Computed values

compound & space group & system & method & remark & result \\
\hline
low quartz (SiO2) & - & aluminum-fluorine pair (Al_Si–F_i), charge +1, spin 1/2, about C1 symmetry, nucleus: O with 2 Si at 1.60 to 1.63 Å, 2.52 Å from the atom with the most spin & hybrid DFT (HSE06) & a lower, rearranged state exists; HSE06, which gave the structure, may spread the hole too far & Fermi contact hyperfine coupling a_iso of ¹⁷O -12.7 MHz; A_dip(¹⁷O) (A∥ = A_iso + 2A_dip) -17.5 MHz; ¹⁷O quadrupole coupling constant -4.70 MHz; nuclear quadrupole coupling asymmetry η 0.46; net unpaired spin inside the atomic Voronoi polyhedron 0.099 electrons; integrated s spin density inside the atomic PAW sphere 0.002 electrons \\
monoclinic HfO2 & P21/c & Si on Hf's site next to a vacancy of O, charge +1, spin 1/2, on the O site with 3 Hf at a mean 2.08 Å, about C1 symmetry, nucleus: O with 4 Hf at 2.16 to 2.29 Å, 5.89 Å from the atom with the most spin & PBEsol on HSE06 geometries & this charge is never the stable one & Fermi contact hyperfine coupling a_iso of ¹⁷O -21.6 MHz; A_dip(¹⁷O) (A∥ = A_iso + 2A_dip) -1.48 MHz; ¹⁷O quadrupole coupling constant -1.26 MHz; net unpaired spin inside the atomic Voronoi polyhedron 0.015 electrons \\